Simulation summary

| formula | space group | system | method | remark | result |
|---|---|---|---|---|---|
| trigonal MgHg$_2$Te$_3$ | P3m1 | neutral V$_\text{Te}$ defect (site 1 of 6), 48-atom simulation cell, with respect to the elemental phases | DFT (PBEsol) | - | ΔE$_f$ 1.4 eV |
| Sr6S5Se | C2/m | (010) surface, 12.7 Å film | v2-sregTM | - | IP 4.2 eV |
| tetragonal La$_2$Rh$_2$Au (100) | P4/mbm | thickness t = 7.4 Å | r2SCAN+D3(BJ) | - | average DOS within approximately ±0.2 eV of the Fermi level 0.604 states/eV per atom |
| LiAgC2 | P-6m2 | (11-20) surface, 3.8 Å film | DFT (PBEsol) | - | surface energy γ 0.3 J m⁻² |
| orthorhombic Tl$_2$HgSe$_2$ | Pbam | - | mBJ | doubtful | electron effective mass m* 0.33 m_0 |
| tetragonal ordered Rb$_{0.5}$Na$_{0.5}$MgBi | P4mm | - | DD-r2SCANH | - | calculated largest energy gap near the Fermi level 1.019 eV; calculated energy gap between occupied and unoccupied states 1.019 eV |
| orthorhombic Sr$_2$Al$_3$ | Cmcm | - | r2SCAN meta-GGA | - | enthalpy of formation -0.2 eV atom⁻¹ |
| ScZnRhO4 | Imma | Ru substituting for Rh, 1 in 4 | DD-RSH-CAM | - | calculated largest energy gap near the Fermi level 3.517 eV; calculated energy gap between occupied and unoccupied states 3.517 eV; total magnetic moment per cell 1 Bohr magnetons; max. atomic spin moment m$_s$ 0.786 Bohr magnetons |
| ordered W$_{0.8}$Mo$_{0.2}$S$_{1.2}$Te$_{0.8}$ | - | Cl$_\text{S}$ defect (site 2 of 6) in a sheet, 1 out of 18 | HSE06 hybrid DFT | doubtful | calculated largest energy gap near the Fermi level 1.012 eV; total magnetic moment per cell 1 Bohr magnetons; max. atomic spin moment m$_s$ 0.653 Bohr magnetons |
| triclinic NiV$_2$F$_{12}$ | P$\bar{1}$ | neutral Vac$_\text{F}$ defect (site 3 of 6), calculated in a cell of 45 atoms | r2SCAN+rVV10 | - | total magnetic moment per cell 7 Bohr magnetons; max. atomic spin moment m$_s$ 1.748 Bohr magnetons |
| monoclinic Pt$_5$PdCu$_6$ (001) | P2/m | thickness t = 6.5 Å | vdW-DF2 | - | average DOS within approximately ±0.2 eV of the Fermi level 0.903 states/eV per atom |
| tetragonal Fe$_4$Ni$_3$Pt$_3$Cu$_2$ | I4/mmm | - | DFT (PBEsol) | - | ρ 12.71 g/cm3; nearest-neighbor distance averaged over all atoms 2.560 Å; cell parameter a 3.648 Å; c 21.83 Å; mean nearest-neighbour (NN) distance of nickel for a coordination number of 12 2.578 Å; mean nearest-neighbour (NN) distance of platinum for a coordination number of 12 2.577 Å |
| tetragonal MgRh$_2$Ni (100) | I$\bar{4}$m2 | thickness t = 7.5 Å | SevenNet-l3i5 (machine-learned potential) | - | surface energy γ 1.5 J m⁻² |
| orthorhombic NbRu$_2$NiAl$_2$ (010) | Amm2 | thickness t = 6.3 Å | r2SCAN meta-GGA | - | nearest-neighbor distance averaged over all atoms 2.545 Å; vertical distance between the film's topmost and bottommost nuclei 4.407 Å; shortest nearest-neighbor distance 2.458 Å |
| trigonal ordered Pb$_2$SnS$_{1.5}$Te$_{1.5}$ | P3m1 | Al$_\text{Sn}$ defect (next to 3 S and 3 Te), 1 out of 6 | PET-OMat-S (machine-learned potential) | - | substitutional energy -0.2 eV |
| Mn$_2$CoZn | - | (110) surface slab, thickness ~8 Å, Hg replacing the outermost Zn atoms | DFT (PBEsol) | doubtful | average DOS within approximately ±0.2 eV of the Fermi level 1.052 states/eV per atom; spin polarization near the Fermi level -18.93 %; max. atomic spin moment m$_s$ 3.343 Bohr magnetons |
| rhombohedral NaSrPb$_3$B$_3$N$_6$ | R$\bar{3}$m | - | DFT (PBEsol) | - | average volume per atom 15 Å³ per atom |
| CrGe | P6/mmm | (10-10) surface, 14.3 Å film | HISS | - | work function Φ 4.2 eV |
| monoclinic CaRuZn | C2/m | Hf$_\text{Ca}$ defect, 1 out of 12 | r2SCAN meta-GGA | - | cell parameter a 9.246 Å; unit cell dimension b 5.384 Å; c 5.172 Å; doped-site bond distance d$_{avg}$, averaged over the 16 nearest neighbours 3.108 Å; volume change per atom -1.019 % |
| tetragonal Hf$_4$NbN$_5$ | I4/m | neutral V$_\text{N}$ defect (next to 5 Hf and 1 Nb), 30-atom simulation cell, with respect to the elemental phases | DFT (PBEsol) | - | ΔE$_f$ 3.3 eV |
| ScZrAuZn | P4mm | Y substituting for Zr, 1 in 8 | DFT (PBEsol) | - | cell parameter a 3.349 Å; c 6.641 Å; doped-site bond distance d$_{avg}$, averaged over the 14 nearest neighbours 3.147 Å; volume change per atom 1.088 % |
| rhombohedral In$_3$Te$_2$ | R$\bar{3}$m | - | DFT (PBEsol) | without LO-TO splitting | highest phonon wavenumber at q = 0 (without LO–TO splitting) 118 cm⁻¹ |
| tetragonal LaYCu$_2$ | P4/mmm | neutral V$_\text{La}$ defect, calculated in a cell of 32 atoms | r2SCAN meta-GGA | - | mean outward relaxation of the nearest neighbours around the defect 0.171 Å; largest atomic shift in the host crystal 0.460 Å |
| Ba2MgB2S6 | C2/m | (100) surface, 5.0 Å film | DFT-LDA | - | calculated minimum vertical band gap 2.067 eV |